Calculated properties

At the r2SCAN+rVV10 level, TeSe3 [P3121] shows a bulk modulus B of 20 GPa.

At the DFT (r2SCAN) level, VRh4Zn5 [Cmmm] shows a bulk modulus B of 178 GPa.

According to DFT (r2SCAN), Gd16Ga8O35 [P1] has a bulk modulus B of 124 GPa.

According to DFT (r2SCAN), Th3Pd2Ge4 [C2/m] has a bulk modulus B of 118 GPa.

According to DFT (r2SCAN), Sc3Mg6ReAu8Sn9 [Imm2] has a bulk modulus B of 85 GPa.

At the r2SCAN+rVV10 level, SnSi9 [P21] shows a bulk modulus B of 91 GPa.

At the DFT (r2SCAN) level, Y2AlVO6 [P21/c] shows a bulk modulus B of 204 GPa.

According to DFT (r2SCAN), Y2BiO [P4/nmm] has a bulk modulus B of 86 GPa.